When Si2 adspecies on the Si termination of CoSi2(111) is calculated with r²SCAN+rVV10//rev-vdW-DF2 (remark: the same calculation in rev-vdW-DF2 missed its lab check), the formation energy referenced to gas-phase SiH4 and H2 is -0.22 eV.
When cubic Ir (space group Fm-3m) (constant hydrostatic P = −2 GPa, (111)[11-2] shear, other σ_ij relaxed, stress and strain referenced to the state under P alone) is calculated with r²SCAN (remark: past the first instability in r2SCAN), the ΔH_strain at 12.2% shear strain is 120.5 meV per atom, the ΔH_strain at 14% shear strain is 150.6 meV per atom, the ΔH_strain at 15% shear strain is 167.7 meV per atom and the ΔH_strain at 17.5% shear strain is 211.0 meV per atom.
We ran r²SCAN+rVV10 on a Cl atom (in Cl4Mo; bonded to Mo; one of 2 alike) of reacted MoCl5 (split into Cl4Mo (on Mo and O) and Cl (on Mo)) on (110) surface of molybdenum with a 2×1 superstructure of oxygen in threefold hollows at half-monolayer coverage (adsorption density 0.89 nm⁻²) (remark: other products may be lower) and found that its bonded Cl–Mo distance is 2.28 angstrom and its z − z(top heavy atom of the adsorbate-free surface) is 3.2 angstrom.
When the reaction [C4H9S]* + Hf(OtBu)4 → OtBu* + [C4H9S]Hf(OtBu)3* (Hf(OtBu)4 = tetrakis(tert-butoxo)hafnium) at a full inhibitor layer of butanethiol (bound by BuSH → C4H9S* + ½ H2; 6.1 per nm²), less one molecule per cell, on clean Cu(111) (at a gas pressure of 10 Pa, in a 1.48 nm² simulation cell) is calculated with transition-state theory on rev-vdW-DF2//r²SCAN+rVV10 (remark: not checked against measurements; a higher saddle may lie on the way; a surface atom is drawn up, over an unknown barrier; an inhibitor lifts off the surface, over an unknown barrier; an unconfirmed saddle; with estimated vibrations), the log10 of the forward rate constant from the adsorbed state (s⁻¹) at 250 °C is -12.1.
When bis(ethylcyclopentadienyl)ruthenium adsorbed on a full inhibitor layer of acetylacetone (enol) (bound by Hacac + OH* → C5H7O2* + H2O; 2.8 per nm²) on wurtzite-structure (B4) CoO(0001) with 5.7 bridging OH per nm², standing in for the native oxide of cobalt (at a gas pressure of 10 Pa, in a 1.40 nm² simulation cell) is calculated with transition-state theory on HSE06-D3(BJ)//r²SCAN+rVV10 (remark: not checked against measurements; with estimated vibrations), the base-10 logarithm of the equilibrium fractional coverage of the intact adsorbate at 250 °C, without reactions is -8.0.
We ran HSE on Cr substituting for Zr in monoclinic ZrO2 (minimum-energy configuration at every charge state) (remark: not checked against measurements) and found that its relaxation volume at charge -2, Fermi level at the top of the valence band is 3.0 Å^3 and its relaxation volume (charge state -2, electron reservoir at the CBM) is 4.1 Å^3.
When a single gas-phase pair of neutral Ca and Au atoms (lowest-energy state found, classical scattering from the repulsive branch, as a function of c.m. collision energy) is calculated with scalar-relativistic LDA (remark: not checked against measurements), the σ_m at 100 eV is 4.34 Å², the σ_m at 300 eV is 2.75 Å², the σ_m at 1000 eV is 1.54 Å² and the σ_m at 3000 eV is 0.810 Å².
We ran rev-vdW-DF2 on B2 adsorbed on Al/Ni-terminated NiAl(110) (remark: the surface itself rearranges) and found that its shortest interfacial B–Ni bond, adsorbate B to surface Ni is 1.92 angstrom, its shortest interfacial B–Al bond, adsorbate B to surface Al is 2.08 angstrom and its intra-adsorbate B–B bond length is 1.68 angstrom.